DFT results

r2SCAN meta-GGA gives NaSr₄N₂I₃ (space group R3m) a net moment of 0.0 μB per atom.

r2SCAN+rVV10 gives CsLuI4 (space group I-4) a net moment of 0.0 μB per atom.

r2SCAN meta-GGA predicts that zirconium nickel tin half-Heusler has a net moment of 0.0 μB per atom.

r2SCAN meta-GGA predicts that CsPF6 (space group R-3) has a net moment of 0.0 μB per atom.

DFT (PBE) predicts that Na₂PdH₄ (space group I4/mmm) has a net moment of 0.0 μB per atom.

DFT (PBE) gives LiAl2B6 (space group R-3m) a net moment of 0.0 μB per atom.

r2SCAN+rVV10 gives PdPt₃S₄ (space group P4₂/m) a net moment of 0.0 μB per atom.

r2SCAN+rVV10 predicts that FrAgAt₂ (space group I-4m2) has a net moment of 0.0 μB per atom.

r2SCAN meta-GGA gives LiPaCu₂P₂ (space group P-3m1) a net moment of 0.0 μB per atom.

DFT (PBE) gives CaTiN₂ (space group Pmmn) a net moment of 0.0 μB per atom.

r2SCAN meta-GGA gives AgAl3As2Te2 (space group P-4m2) a net moment of 0.0 μB per atom.

r2SCAN meta-GGA gives Cs2Pd3Tl4In (space group R-3m) a net moment of 0.0 μB per atom.

HSE06 hybrid DFT predicts that Li5CuS3 (space group P3m1) has a net moment of 0.0 μB per atom.

r2SCAN+rVV10 predicts that CaTh₂Ni₂ (space group P6₃/mmc) has a net moment of 0.1 μB per atom.

r2SCAN+U predicts that RbFeO2 (space group I-4) has a net moment of 0.0 μB per atom.

r2SCAN+rVV10 gives PtTl₃I (space group Pm-3m) a net moment of 0.0 μB per atom.

DFT (PBE) predicts that Li₂Mo₅Ga (space group P4/mmm) has a net moment of 0.0 μB per atom.

r2SCAN0 predicts that thortveitite (scandium disilicate) has a net moment of 0.0 μB per atom.

HSE06 hybrid DFT predicts that AgLaOS (space group P4/nmm) has a net moment of 0.0 μB per atom.

DFT (PBE) gives wurtzite BeO (space group P63mc) a net moment of 0.0 μB per atom.

r2SCAN meta-GGA predicts that LaIrP (space group I4₁md) has a net moment of 0.0 μB per atom.

r2SCAN meta-GGA gives ZrIrB (space group Pmma) a net moment of 0.0 μB per atom.

r2SCAN+rVV10 predicts that CsV₂HS₂ (space group Cmcm) has a net moment of 0.0 μB per atom.

DFT (PBE) predicts that GdPt₂BeSi (space group I4mm) has a net moment of 0.0 μB per atom.